Q: What does r2SCAN meta-GGA give for Al4Pb [I4/m]?
A: The volume is 19.6 Å³ per atom.